Calculated properties

Calculations on an isolated system of one neutral phosphorus atom and one neutral krypton atom (ΔE = E_pair − ΣE_atom, lowest electronic state identified) with scalar-relativistic LDA (remark: not checked against measurements) yield a pair interaction energy at an interatomic distance of 0.2 Å of 10107.5 eV, a pair interaction energy at an interatomic distance of 0.25 Å of 6236.1 eV, a pair interaction energy at an interatomic distance of 0.3 Å of 4050.3 eV, a pair interaction energy at an interatomic distance of 0.35 Å of 2769.5 eV, a pair interaction energy at an interatomic distance of 0.4 Å of 1983.6 eV and a pair interaction energy at an interatomic distance of 0.45 Å of 1469.9 eV.
With r2SCAN+rVV10, we obtain for SiH2(NEt2)2 adsorbed on bare Co(0001) (adsorbed as the whole molecule, 0.68 per square nanometre) (remark: at best metastable, as a reacted form is lower in r2SCAN+rVV10) an adsorbate net charge from Bader analysis of -0.07 e, an adsorption-induced work function change of -1.13 eV and a magnitude of the net Hirshfeld spin moment on the adsorbate of 0.09 μ_B.
With HSE06-D3//r2SCAN+rVV10, we obtain for SiMe3(NMe2) adsorbed on bare monoclinic ZrO2(-111) (adsorbed as the whole molecule, 0.75 per square nanometre) (remark: not checked against measurements) an adsorption energy, negative when adsorption is favourable of -1.48 eV.
Calculations on the elementary step NH3* + F* → NH2* + HF* on Mo(321) with RPBE//rev-vdW-DF2 (remark: not checked against measurements) yield a ΔE of reaction with adsorbates at infinite separation of 0.85 eV.
With HSE06 + transition-state theory with a kT/h prefactor, we obtain for oxygen vacancy near the a-HfO2/a-SiO2 interface (1.2 Å into the amorphous HfO2 from interface 1, total charge +2, reaction: H in the O vacancy + H on a nearby anion → the vacancy + H2) (remark: one path at one site in one model; an end point may not be fully relaxed; may include a change elsewhere in the stack; the reactants have a lower arrangement; not checked against measurements) a base-10 logarithm of the zero-point-corrected forward rate in s⁻¹ at 125 °C of 5.4 and a base-10 logarithm of the zero-point-corrected forward rate in s⁻¹ at 400 °C of 8.7.
Calculations on R3c-LiTaO3, 180° wall on (10-10) (180° X wall, εxx = εyy = +2%, z ∥ polar axis) with r2SCAN+rVV10 (remark: not checked against measurements) yield a change in polarization across the domain wall of 112.9 μC/cm², an expansion normal to the domain wall of 1 pm and a largest Bloch-like polar displacement in the wall of 0.000 Å.
Calculations on trichloro(cyclopentadienyl)hafnium adsorbed on a full inhibitor layer of bis(dimethylamino)dimethylsilane (bound by SiMe2(NMe2)2 → SiC4H12N* + C2H6N*; 1.3 per nm²) on bare (110) face of tungsten (simulation cell cross-section 1.48 nm²) with transition-state theory on optB88-vdW//r2SCAN+rVV10 (remark: not checked against measurements; with estimated vibrations) yield a base-10 logarithm of the rate constant for desorption of the intact molecule in s⁻¹ at 150 °C of 11.1 and a base-10 logarithm of the rate constant for desorption of the intact molecule in s⁻¹ at 250 °C of 12.4.
With r2SCAN+rVV10, we obtain for the 180° domain wall on (010) in polar orthorhombic (Pca21) Hf0.5Zr0.5O2 (with the tetragonal pattern kept and the polar layers in register, cations ordered in planes that alternate along c) (remark: not checked against measurements) a calculated E_gap (of a single domain, on the supercell's k-mesh) of 4.51 eV, a calculated E_gap (with the walls, on the supercell's k-mesh) of 4.44 eV, a VBM energy measured from the VBM of a single domain of 0.09 eV and a conduction-band edge shift relative to a single domain of 0.01 eV.
With RPBE at r2SCAN's lattice, we obtain for the H-Sn pair (H_i–Sn_Si) in α-quartz SiO2 (space group P3_221) (charge +1, C1 symmetry, local vibrational mode: the highest of 2, mainly a stretch of O-H) (remark: rough, as the stretch pulls hard on its neighbours) a harm. freq. of 3269 cm^-1.
With HSE06 on r2SCAN geometries, we obtain for an O atom (neighbours Zn at 1.97 Å (which has 3 O), Zn at 1.97 Å (4 O), Zn at 1.98 Å (4 O), In at 2.13 Å (5 O); 3.66 Å from the defect) at an O vacancy holding one H (charge +1; as H on metal; the missing O was bonded to 1 In and 3 Zn; nearest metals Zn at 1.9 Å, Zn at 2.0 Å, In at 2.4 Å, Zn at 2.8 Å and Zn at 3.1 Å) in amorphous In-Zn oxide (In:Zn = 1:5) (remark: such values missed their lab check; a learned potential made the glass) a ¹⁷O quadrupole coupling constant (C_Q) of -3.02 MHz and a quadrupolar asymmetry of 0.46.
With r2SCAN with HSE06 band edges, we obtain for Co at the Ga position in ordered Ga0.125Al0.875N (space group Cm) (ordered alloy) (remark: such peaks were too low in GaN; this method missed its lab check on levels) a peak emission energy Eem for electron capture at charge 0 (if radiative) of 2.22 eV.
With r2SCAN on r2SCAN+rVV10 geometries, we obtain for Ba_Pb substitutional defect at the 180° DW on (100) in tetragonal PbTiO3 (film lattice parameters a and b pinned to SrTiO3, defect charge 0, on site (0, 0, 0) of the non-polar prototype cell, one defect in every 65 Å² of wall plane) (remark: not checked against measurements) a defect–wall interaction energy, with attraction counted as positive of 0.174 eV and an unsigned energy difference of the defect between the two domains of 0.001 eV.
With ωB97M-V/SMD//B3LYP-D4 with no outer waters, we obtain for [CoF6]³⁻(aq) (singlet state, octahedral geometry) (remark: a species may have a lower form) a HOMO level of -10.136 eV, an E(LUMO) (may correspond to a diffuse state) of 1.352 eV, a ΔG_solv (implicit solvent) of -1955.3 kJ/mol and a molecular dipole moment referenced to the center of mass of 0.00 D.
Calculations on tetragonal (P42/nmc) ZrO2:Lu with Lu at a cation-site fraction of 6.25% and compensating V_O at an O-site fraction of 1.56% (-2% biaxial strain relative to the polar phase's (001) plane, lowest-energy orientation for this phase, one Zr30Lu2O63 SQS cell) with r²SCAN (remark: not checked against measurements) yield an average high-frequency dielectric constant ε∞ of 5.03.
With CCSD(T)//ωB97X-D3(BJ), we obtain for electron-impact ion-pair formation from gas-phase WCl2Br2 giving WCl2Br⁺ and Br⁻ (remark: not checked against measurements; a ground state's spin is unsure) a reaction threshold energy from thermochemistry at 0 K of 8.04 eV.
With LAK on r2SCAN geometries, we obtain for an In atom (bonded to 6 O; 3.87 Å from the defect) at interstitial H (charge -1; as H on metal; nearest metals In at 1.8 Å, In at 2.0 Å, Ga at 2.8 Å, In at 3.1 Å and Zn at 3.2 Å) in non-crystalline In–Ga–Zn oxide with [In]:[Ga]:[Zn] = 2:2:1 (remark: such values missed their lab check, which had only other elements; a learned potential made the glass; usually not the lowest form at this charge) an indium-115 quadrupolar coupling C_Q of 262 MHz.
With CCSD(T)//PBE0-D3(BJ), we obtain for the gas-phase reaction BH2(tBu) → BH2 + tBu (remark: not checked against measurements) an enthalpy of bond dissociation at 298 K of 399.9 kJ/mol.
With DD-RSH-CAM, we obtain for Pt at the Zn position in ZnInGaO4 (space group R3m) (remark: spin-orbit coupling matters here, and is left out; less sure for a partly filled d or f shell; the host's gap may be too wide) a triple donor level (3+/2+) below Ec of 3.41 eV, a double donor level (2+/+) above Ev of 2.16 eV, a double donor level (2+/+) below Ec of 2.31 eV, a donor level (+/0) above Ev of 3.14 eV and a donor level (+/0) below Ec of 1.33 eV.
Calculations on the aqueous equilibrium [Mo(OH)2(H2O)4]⁺ ⇌ [Mo(OH)3(H2O)3] + H⁺ with LC-ωPBE-D3(BJ)/SMD//B3LYP-D4 with no outer waters and a literature proton hydration energy (remark: the same calculation in ωB97M-V/SMD missed its lab check; the method's mean absolute error on like measurements is 4.1 log units) yield a pK_a at 25 °C of 10.4.
With r²SCAN, we obtain for an In atom (bonded to 6 O; 3.46 Å from the defect) at interstitial H (charge -1; as a hydroxyl; nearest metals Zn at 2.4 Å, Ga at 2.9 Å, In at 2.9 Å, In at 2.9 Å and In at 3.0 Å) in non-crystalline In–Ga–Zn oxide with [In]:[Ga]:[Zn] = 2:1:1 (remark: not checked against measurements; a learned potential made the glass; it may ionize in a larger cell; metals trap two of the electrons, and in HSE06 such forms are almost never as stable as charge +1; without the cell's charged background, about 0.2 eV higher per unit of positive charge; with the core hole its sign may differ) an initial-state chemical shift of the In 1s binding energy from its mean in the defect-free film of -0.28 eV and an initial-state In 1s core-level binding energy shift relative to the same atom in the defect-free structure of -0.03 eV.
With r2SCAN+rVV10, we obtain for rhodium cluster (n = 2) on a monolayer MoS2 support (most stable horizontal arrangement) a r_min(Rh-Rh) within the cluster of 2.89 angstrom, a min. distance to a surface sulfur atom of 2.18 angstrom, an overall charge state of the cluster from Bader charge analysis of 0.41 e, a ms of the cluster (Hirshfeld, net) of 1.4 μ_B and an E_adh (vs. isolated cluster at its as-adsorbed geometry, positive if bound) of 5.04 eV.
With DD-RSH-CAM, we obtain for Fe at a substitutional site in cubic diamond (C) a shortest Fe–C separation, defect charge +1 of 1.75 angstrom, a Fe displacement from the ideal lattice site, charge state +1 of 0.04 angstrom, a shortest Fe–C separation, defect charge 0 of 1.72 angstrom, a Fe displacement from the ideal lattice site, charge state 0 of 0.02 angstrom, a shortest Fe–C separation, defect charge -1 of 1.74 angstrom and a Fe displacement from the ideal lattice site, charge state -1 of 0.10 angstrom.
With rev-vdW-DF2//r2SCAN+rVV10, we obtain for the reaction 1/2 H2(g) → H(surface) on H-adsorbed RuAl(110) (θ = 1.0 H/nm², initially adsorbate-free surface) (1.00 nm^2 surface supercell) (remark: r2SCAN+rVV10 missed its lab check; r2SCAN+rVV10's magnetism here may be an artefact) an average reaction energy from zero to this coverage of -0.64 eV.
With ωB97X-D3(BJ), we obtain for gaseous ZrCl2(OH)2⁻ (doublet, anion of: dichlorodihydroxozirconium) a Zr–Cl distance (center to ligand) of 2.493 angstrom, a Zr–O distance (center to ligand) of 1.996 angstrom, a chlorine–zirconium–chlorine angle of 92 degrees, a smallest Cl–Zr–O bond angle of 94 degrees, a max. bond angle Cl-Zr-O of 144 degrees and an oxygen–zirconium–oxygen angle of 101 degrees.